Simulation summary

AlN in the sodium chloride structure with Hf occupying 8.33% of the cation positions and C occupying 8.33% of the anion positions, stress-free, one quasi-random Al44Hf4C4N44 cell | DFT (r2SCAN) (remark: the same calculation in r2SCAN+rVV10 missed its lab check) | ΔE vs. wurtzite (B4) 339.6 meV per formula unit
Zr-doped zinc-blende GaN (6.25% of cation sites) with 2.08% compensating cation vacancies, stress-free, one quasi-random Ga44Zr3N48 cell | HSE06 on r²SCAN+rVV10 geometries (remark: not checked against measurements) | ΔE vs. wurtzite (B4) 29.8 meV per formula unit
rock salt ZnO with Li on 8.33% of the cation sites and In on 8.33% of the cation sites, stress-free, one quasi-random Zn40Li4In4O48 cell | DFT (PBEsol) (remark: the same calculation in r2SCAN+rVV10 missed its lab check) | ΔE vs. wurtzite (B4) 133.8 meV per formula unit
ZB AlN containing 4.17% lanthanum (cation basis), stress-free, one quasi-random Al46La2N48 cell | HSE06 on r²SCAN+rVV10 geometries (remark: not checked against measurements) | ΔE vs. wurtzite (B4) 57.8 meV per formula unit